Within ωB97X-D3(BJ), gaseous MoO2Cl⁻ (triplet, anion of: chlorodioxomolybdenum) (remark: a ground state's spin is unsure) is found to have a harmonic wavenumber (mode 1 of 6 in ascending order) of 120 cm-1, a harmonic wavenumber (mode 2 of 6 in ascending order) of 143 cm-1, a harmonic wavenumber (mode 3 of 6 in ascending order) of 261 cm-1, a harmonic wavenumber (mode 4 of 6 in ascending order) of 373 cm-1, a harmonic wavenumber (mode 5 of 6 in ascending order) of 909 cm-1 and a harmonic wavenumber (mode 6 of 6 in ascending order) of 982 cm-1.
F2 adsorbed on hydroxylated anatase TiO2(001), with 4.7 terminal OH per nm² (coverage 0.78 per nm², intact) was studied in r2SCAN+rVV10 (remark: the real surface's reconstruction is left out; at best metastable, as a reacted form is lower in r2SCAN+rVV10), where its shortest hydrogen bond (O-H···F, from the surface's H to the acceptor) equals 1.92 Å and its largest change in F-F bond length on adsorption equals 0.082 Å.
An In atom (neighbours O at 2.11, 2.15, 2.26 and 2.28 Å; H at 1.76 Å; nearest metal Zn at 3.00 Å; 1.76 Å from the defect) at an O vacancy holding one H (charge +1; as H on metal; the missing O was bonded to 3 In and 1 Zn; nearest metals In at 2.0 Å, In at 2.3 Å, In at 2.5 Å, Zn at 2.6 Å and Zn at 2.6 Å) in a-InZnO (In:Zn = 1:1) was studied in HSE06 ΔSCF on r2SCAN geometries (remark: not checked against measurements; a learned potential made the glass; without the cell's charged background, about 0.2 eV higher per unit of positive charge), where its core-level In 3d binding-energy shift (relative to its element's mean in the defect-free film) equals -0.01 eV.
The reaction Al (adatom) + In (top layer) → Al (top layer) + In (adatom) (an adatom's exchange into the top layer) on clean InAs(110) surface (in-plane supercell area 1.57 nm²) was studied in transition-state theory on r2SCAN+rVV10 (remark: not checked against measurements; its electronic state is in doubt), where its log10 of the rate constant of crossing the barrier in s⁻¹ (400 °C) equals 8.0, its log10 of the rate constant of crossing the barrier in s⁻¹ (550 °C) equals 8.9 and its log10 of the rate constant of crossing the barrier in s⁻¹ (700 °C) equals 9.5.
the gas-phase reaction TeClBr → TeCl + Br was studied in CCSD(T)//PBE0-D3(BJ) (remark: spin-orbit coupling is treated only roughly), where its bond dissociation enthalpy at 298 K equals 198.3 kJ/mol.
Within r2SCAN+rVV10//rev-vdW-DF2, AlH2I on Al/Ir-terminated IrAl(110) (remark: the same calculation in rev-vdW-DF2 missed its lab check; a bond is so stretched that an adsorbate may be little more than its pieces) is found to have an adsorption energy (negative if bound) of -4.28 eV and a formation energy (against Al(s), HI(g) and H2(g)) of -4.27 eV.
Within r2SCAN + T-matrix and Boltzmann transport, a substitutional erbium impurity at the carbon site in 4H-silicon carbide (4H polytype, quasi-cubic (k) C site, charge +2, 1 unpaired electron, Er relaxed off the site, no free-carrier scattering, 1e20 defects/cm³, averaged over directions) (remark: this method missed its lab check on dopants that give free carriers; the defect's scattering is probably a little low; leaves out scattering by the defect's spin or reorientation) is found to have a lattice thermal conductivity at 300 K (free paths limited by boundaries to 20 nm) of 19.7 W/(m K), a lattice thermal conductivity at 300 K (free paths limited by boundaries to 100 nm) of 34.2 W/(m K) and a lattice thermal conductivity at 300 K (free paths limited by boundaries to 1000 nm) of 47.0 W/(m K).
Within r2SCAN+rVV10, Hf0.5Zr0.5O2 (Pca2₁) ((111) thin film under -2% biaxial strain, one quasirandom Hf16Zr16O64 supercell) is found to have a mean Bader charge of Hf of 2.73 e, a mean Bader charge of Zr of 2.69 e and a mean Bader charge of O of -1.35 e.
Within rev-vdW-DF2 + harmonic transition-state theory, Cl in-diffusion at Al-terminated RuAl(100) (1.4 Cl atoms/nm², from the lowest-energy site within 2.15 Å below the surface to the lowest-energy site at a depth of 2.15–4.3 Å) (remark: not checked against measurements; a host atom moved far off its site; the saddle leads to a state with a displaced host atom) is found to have a log10 of the rate constant in s⁻¹ (200 °C) of -1.4, a log10 of the rate constant in s⁻¹ (300 °C) of 1.0 and a log10 of the rate constant in s⁻¹ (400 °C) of 2.7.
Within RPBE-D3//r2SCAN+rVV10, Cr(CO)6 on Si(100)-(2×1) where every dimer carries one OH on one atom and one H on the other, the OH always on the same side of the row (coverage 0.85 × 10¹⁴ cm⁻², molecular state) (remark: not checked against measurements; the clean slab may have lower forms) is found to have an adsorption energy (negative if bound) of -0.45 eV.
An In atom (bonded to 5 O; 3.29 Å from the defect) at an O vacancy (charge +2; the missing O was bonded to 2 Ga and 3 Zn; nearest metals Zn at 2.1 Å, Ga at 2.2 Å, Zn at 2.4 Å, Zn at 2.4 Å and Ga at 2.8 Å) in amorphous InGaZnO4 of low density (5.53 g/cm³) was studied in DFT-r2SCAN (remark: not checked against measurements; a learned potential made the glass; includes a lasting rearrangement of the glass; without the cell's charged background, about 0.2 eV higher per unit of positive charge; with the core hole its sign may differ), where its initial-state In 1s binding-energy shift (relative to its element's mean in the defect-free film) equals 0.24 eV and its initial-state In 1s binding-energy shift (relative to the same atom without the defect) equals 0.03 eV.
the aqueous cleavage of the Si-N bond of SiF3-N(SiH3)2 (a cluster model of silicon nitride) by water (helped by H2SO4) (3 further explicit waters, etchant at 1 mol/L, its parts already together, associative path) was studied in ωB97M-V/SMD//B3LYP-D4 (remark: this method missed its lab check), where its electronic energy of the reactant complex relative to the separated reactants equals -29.7 kJ/mol, its electronic energy of the first transition state relative to the separated reactants (Si-O forms and H transfer) equals -24.4 kJ/mol, its electronic energy of the first intermediate relative to the separated reactants (adduct) equals -35.5 kJ/mol, its electronic energy of the second transition state relative to the separated reactants (H transfer) equals -13.9 kJ/mol, its electronic energy of the second intermediate relative to the separated reactants (adduct) equals -46.4 kJ/mol and its electronic energy of the third transition state relative to the separated reactants (Si-O forms) equals -24.9 kJ/mol.
a free pair of neutral helium and nickel atoms (head-on impact, CM-frame energies, lowest electronic state obtained) was studied in scalar-relativistic ωB97M-V (remark: not checked against measurements), where its distance of closest approach (at 1 eV) equals 1.470 Å, its distance of closest approach (at 3 eV) equals 1.178 Å, its distance of closest approach (at 10 eV) equals 0.948 Å, its distance of closest approach (at 30 eV) equals 0.747 Å, its distance of closest approach (at 100 eV) equals 0.527 Å and its distance of closest approach (at 300 eV) equals 0.3614 Å.
Os on Hf's site in monoclinic HfO2 [P21/c] (net spin 1 μB at charge -3 and 0 μB at charge -4, in a metastable form at charge -3) was studied in DFT-HSE06 (remark: one charge is never the lowest (negative U); such energies were too low in their lab check), where its vertical emission energy if radiative (electron capture at charge -3) equals 0.47 eV and its vertical photoionization energy (electron release from charge -4) equals 2.35 eV.
Within DFT-r2SCAN, Vac_O in alpha-quartz silica (total spin moment of 0 μB in the 0 charge state and 1 μB in the -1 charge state) (remark: the same atoms are lower as another defect; one charge would lose its carrier to a band; from an extrapolated curve; such values missed their lab check) is found to have a relaxation energy (charge -1, from the geometry of charge 0) of 1.72 eV and a Huang Rhys factor (charge -1, from the geometry of charge 0) of 52.
Within DFT-r2SCAN, a Ga atom (bonded to 5 O; to 4 O without the defect; 3.77 Å from the defect) at an O vacancy holding one H (charge +1; as H on metal; the missing O was bonded to 3 Ga; nearest metals Ga at 1.7 Å, Ga at 1.9 Å, Ga at 2.1 Å, Ga at 3.3 Å and Ga at 3.4 Å) in amorphous Ga2O3 (remark: such values missed their lab check; a learned potential made the glass) is found to have a quadrupole coupling C_Q of ⁷¹Ga of 7.9 MHz and a field-gradient asymmetry η of 0.25.